DFT results

CuCrTiO4 (copper chromium titanium oxide) (P63, #173) by r2SCAN+U -> mass per unit volume 4.99 g/cm^3, formation energy with respect to competing phases 88 meV atom⁻¹
lead fluoride (P63/mmc, #194) by r2SCAN -> mass per unit volume 9.13 g/cm^3, formation energy with respect to competing phases 108 meV atom⁻¹, crystal binding energy relative to isolated atoms 3.97 eV atom⁻¹; vs measured: PbF2 (PbCl2 type, Pnma): cohesive energy = 244.2 kcal/mol; PbF2 (phase not stated): density = 8.45 g/cm³
Mg2Sc2Te5 (Cm) by r2SCAN+rVV10 -> mass per unit volume 4.91 g/cm^3, formation energy with respect to competing phases 20 meV atom⁻¹, crystal binding energy relative to isolated atoms 3.97 eV atom⁻¹
Sr2MgAlN3 (strontium magnesium aluminum nitride) (P21/c, #14) by r2SCAN -> mass per unit volume 4.25 g/cm^3, formation energy with respect to competing phases 12 meV atom⁻¹, crystal binding energy relative to isolated atoms 4.40 eV atom⁻¹
Zr2As2Te (R-3m) by r2SCAN+rVV10 -> mass per unit volume 6.55 g/cm^3, formation energy with respect to competing phases 37 meV atom⁻¹, crystal binding energy relative to isolated atoms 5.25 eV atom⁻¹, N(EF) 0.34 per eV per atom
LiTa6O6 (lithium tantalum oxide) (P4/mmm, #123) by r2SCAN -> mass per unit volume 12.91 g/cm^3, formation energy with respect to competing phases 183 meV atom⁻¹, crystal binding energy relative to isolated atoms 7.08 eV atom⁻¹, N(EF) 0.37 per eV per atom
alpha-quartz germanium dioxide (P3121, #152) by r2SCAN -> mass per unit volume 4.25 g/cm^3, formation energy with respect to competing phases 58 meV atom⁻¹, crystal binding energy relative to isolated atoms 4.95 eV atom⁻¹; vs measured: density = 4.25 g/cm³ (hexagonal, 298 K), cohesive energy = 4.9094 eV per atom (hexagonal, 0 K)
Cu3NiS5 (copper nickel sulfide) (Cmcm, #63) by r2SCAN+rVV10 -> mass per unit volume 4.57 g/cm^3, crystal binding energy relative to isolated atoms 3.92 eV atom⁻¹, N(EF) 0.237 per eV per atom